Computed values

Crystal	Symmetry	Functional	Result
hexagonal Bi₃SiO₇	P6₃, hexagonal	r²SCAN	ΔE_f -1.65 eV per atom
cubic La₁₂Ni₆Sb	Im3̄, cubic	r²SCAN	atomic volume 28.3 Å³ per atom
tetragonal Cs₄RbPu₃O₁₂	I4/mmm, tetragonal	r2SCAN shifted to the HSE06 gap	theoretical onset–gap separation (E_onset − E_gap) 0.09 eV; direct absorption onset at α = 10 μm⁻¹ 2.31 eV; linear absorption coefficient (direct transitions, 589 nm) 0.00 per μm; ideal solar cell efficiency for a 0.5 μm thick absorber with direct absorption only 16.9 %
orthorhombic Sr₈MgIn₂	Immm, orthorhombic	r²SCAN	net spin moment 0.06 Bohr magnetons per atom